We ran DFT (r2SCAN) on oxygen vacancy with incorporated hydrogen near the interface between amorphous Al2O3 and the amorphous InGaZnO4 beneath it (depth in a-Al2O3 = 2.0 Å, relative to interface 1) (remark: one site in one model; the defect moves or rebonds away from this site; a lower structure may be missing; the passivant doesn't stay bonded at the defect; binding against interstitial H probably comes from the glass's unlike sites, not an attraction; includes a wider rearrangement of the stack; its depth differs with its charge; not checked against measurements) and found that its H binding energy relative to interstitial H 5.2 Å into a-Al2O3, positive if bound, E_F at midgap of a-InGaZnO4 is 0.36 eV.